Computed values

With LDA, we obtain for Mg$_{2}$YAs$_{2}$ [P$\bar{3}$m1, trigonal] an average volume per atom of 21.1 A^3/atom.
With HSE06, we obtain for Ti3HfC3N [Amm2] (on the lattice of Ti3NbC3N) a theoretical energy band gap of 0.00 eV.
With LDA, we obtain for rock-salt indium(III) nitride a highest Gamma-point phonon wavenumber of the calculated cell of 491.3 1/cm.
With MACE-MPA-0 (machine-learned potential), we obtain for HfGe3Zr4N2 [Fmmm] (remark: doubtful: it relaxed to a cell whose proportions differ from the given one's by over 8%) an average volume per atom of 17.9 A^3/atom.